At the PBEsol level, SnGe3SSe3 (space group Pm) shows a hole mass (harmonic mean over directions) of 0.300 m_e.
According to PBEsol+D3(BJ), GaAl5P3As3 (space group P3m1) (+1% biaxial strain in the (0001) plane) has a hole mass (harmonic mean over directions) of 0.282 m_e, an energy relative to the unstrained cell of 2.276 meV/atom and a mean in-plane stress, positive in tension of 1.735 GPa.
According to LDA, trigonal Sn2GeSe6 (space group #162) (remark: doubtful: the gap is so narrow that the bands may be inverted) has a hole mass (harmonic mean over directions) of 0.378 m_e.
At the GLLB-SC level, hexagonal Ga4Se3S (space group #187) shows a hole mass (harmonic mean over directions) of 0.324 m_e.
At the PBE level, tetragonal BaSrOTe (space group #123) (remark: doubtful) shows a hole mass (harmonic mean over directions) of 1.008 m_e.
According to PBE, monoclinic SiGeN2O (space group #9) (ε_[100] = -1%, uniaxial) (remark: doubtful) has a hole mass (harmonic mean over directions) of 8.001 m_e.
At the PBEsol level, orthorhombic TlCu2Br3 (space group #63) shows a hole mass (harmonic mean over directions) of 0.960 m_e.
According to r2SCAN+D3(BJ), monoclinic Sc2InAlN4 (space group #8) has a hole mass (harmonic mean over directions) of 0.528 m_e.
According to PBE, orthorhombic BaTiS2H2 (space group #25) (at the lattice parameters of BaTiSe2H2) has a hole mass (harmonic mean over directions) of 0.489 m_e.
According to LDA, hexagonal WMo3S8 (space group #187) has a hole mass (harmonic mean over directions) of 0.723 m_e.
At the WC level, trigonal ZnSiN2 (space group #156) shows a hole mass (harmonic mean over directions) of 0.590 m_e.
According to r2SCAN, monoclinic Ba2Sb2O5 (space group #14) ((001) in-plane biaxial strain of -1%) (remark: doubtful) has a hole mass (harmonic mean over directions) of 1.198 m_e.
At the r2SCAN+D3(BJ) level, InGa3Se4 (space group Cm) shows a hole mass (harmonic mean over directions) of 0.283 m_e.
At the RPBE+D3 level, tetragonal GaAlP2 (space group #115) shows a hole mass (harmonic mean over directions) of 0.290 m_e.
At the PBEsol level, Ga4Al3As7 (space group R3m) shows a hole mass (harmonic mean over directions) of 0.141 m_e.
According to r2SCAN+D3(BJ), rhombohedral Al2PAs (space group #160) has a hole mass (harmonic mean over directions) of 0.341 m_e, a shear modulus (Hill average) of 48.42 GPa, a Young's modulus (Hill average) of 122.1 GPa, an elastic constant C11 of 159.3 GPa and an elastic constant C12 of 53.27 GPa.
According to rev-vdW-DF2, monoclinic ZrPtS4 (space group #10) ((100) in-plane biaxial strain of -1%) has a hole mass (harmonic mean over directions) of 0.557 m_e, an energy relative to the unstrained cell of 1.878 meV/atom and a mean in-plane stress, positive in tension of -1.496 GPa.
At the PBEsol level, trigonal Sc2InN3 (space group #164) shows a hole mass (harmonic mean over directions) of 0.423 m_e.
At the PBE level, tetragonal SrCaTiO4 (space group #107) ((001) in-plane biaxial strain of -3%) (remark: doubtful) shows a hole mass (harmonic mean over directions) of 1.543 m_e.
According to PBEsol, trigonal Sn2HfS6 (space group #164) ((0001) in-plane biaxial strain of -3%) has a hole mass (harmonic mean over directions) of 0.347 m_e.
According to PBE, monoclinic YLuSi2O7 (space group #5) (ε_[001] = +1.6%, uniaxial) (remark: doubtful) has a hole mass (harmonic mean over directions) of 2.748 m_e.
According to PBEsol, tetragonal SnMgO2 (space group #99) (remark: doubtful) has a hole mass (harmonic mean over directions) of 1.688 m_e.
At the PBE level, hexagonal Mg2TeSe (space group #187) (remark: doubtful) shows a hole mass (harmonic mean over directions) of 0.327 m_e.
At the PBE+D3(BJ) level, trigonal WSeS (space group #164) (ε_[1-100] = +1.2%, uniaxial) shows a hole mass (harmonic mean over directions) of 0.705 m_e, an energy relative to the unstrained cell of 1.713 meV/atom and a uniaxial stress, positive in tension of 2.523 GPa.
According to GFN1-xTB (tight binding), rhombohedral WMoS4 (space group #160) ((0001) in-plane biaxial strain of +2.4%) has a hole mass (harmonic mean over directions) of 0.590 m_e, an energy relative to the unstrained cell of 12.60 meV/atom and a mean in-plane stress, positive in tension of 4.753 GPa.
At the SCAN level, tetragonal MgSn3O4 (space group #99) (under an applied pressure of 1.5 GPa) shows a hole mass (harmonic mean over directions) of 1.021 m_e.
According to PBE+D3(BJ), rhombohedral Al2TeSe (space group #160) has a hole mass (harmonic mean over directions) of 0.328 m_e.
At the PBE+rVV10L level, tetragonal Cu2ZnZrS4 (space group #82) (remark: doubtful) shows a hole mass (harmonic mean over directions) of 0.870 m_e.
According to PBE, rhombohedral Ga5AlAs6 (space group #146) has a hole mass (harmonic mean over directions) of 0.078 m_e.
At the mBJ level, MgZnGe2O6 (space group R3) (+1.2% uniaxial strain along [11-20]) shows a hole mass (harmonic mean over directions) of 2.277 m_e.
According to PBE, rhombohedral Mg6ZnO7 (space group #166) ((0001) in-plane biaxial strain of -1.2%) has a hole mass (harmonic mean over directions) of 1.511 m_e, an energy relative to the unstrained cell of 3.542 meV/atom and a mean in-plane stress, positive in tension of -4.645 GPa.
At the PBEsol level, SrPbTi2O6 (space group I-42m) (+1% biaxial strain in the (001) plane) (remark: doubtful) shows a hole mass (harmonic mean over directions) of 1.509 m_e.